Zn$_{2}$SbTi$_{3}$O$_{8}$ (#166), biaxial ε$_{∥}$ = -1%, (10$\bar{1}$0) plane by HSE06 hybrid DFT -> density of states within about 0.4 eV of the Fermi level 0.209 states/eV per atom
PtTiZr$_{2}$Se$_{8}$ (#10) by DFT-LDA -> density of states within about 0.4 eV of the Fermi level 0.266 states/eV per atom
Y5O7 (C2/m), +4.5% uniaxial strain along [010] by r2SCAN meta-GGA -> density of states within about 0.4 eV of the Fermi level 0.168 states/eV per atom, energy relative to the unstrained cell 20.25 meV/atom, uniaxial stress, positive in tension 10.33 GPa
PdAg$_{3}$PtNb (#6), ordered Pm structure by r2SCAN-L -> density of states within about 0.4 eV of the Fermi level 0.662 states/eV per atom
MoTaSi$_{2}$C$_{4}$ (#156), ordered P3m1 structure with 20% unlike-atom pairs by revTPSS -> density of states within about 0.4 eV of the Fermi level 0.385 states/eV per atom
Nb$_{3}$GeO$_{6}$ (#182), biaxial ε$_{∥}$ = -0.8%, (0001) plane by DFT (PBEsol) -> density of states within about 0.4 eV of the Fermi level 0.422 states/eV per atom, energy relative to the unstrained cell 2.388 meV/atom, mean in-plane stress, positive in tension -3.668 GPa
Nb7Co6 (R-3m), +2% uniaxial strain along [1-100], other dimensions held by DFT (PBEsol) -> density of states within about 0.4 eV of the Fermi level 1.096 states/eV per atom, energy relative to the unstrained cell 5.773 meV/atom, uniaxial stress, positive in tension 7.352 GPa
TiZr$_{3}$Te$_{8}$ (#12) by SCAN+rVV10 -> density of states within about 0.4 eV of the Fermi level 0.343 states/eV per atom
Ba4W2SO7 (C2/m) by r2SCAN meta-GGA -> density of states within about 0.4 eV of the Fermi level 0.319 states/eV per atom
GeSn11 (P31m) by DFT (PBEsol) -> density of states within about 0.4 eV of the Fermi level 0.098 states/eV per atom
W$_{3}$TiSi$_{2}$C$_{6}$ (#156) by BEEF-vdW (remark: doubtful: the average over energy may be far from the value at the Fermi level itself, and can even change the other way) -> density of states within about 0.4 eV of the Fermi level 0.395 states/eV per atom
NiMg$_{2}$Se$_{4}$ (#74) by DFT-LDA -> density of states within about 0.4 eV of the Fermi level 0.483 states/eV per atom